Simulation summary

An ultrathin sheet of InGa2Te2Se [Cm] (1L) was studied in optB88-vdW, where its electron effective mass m* equals 0.31 mₑ.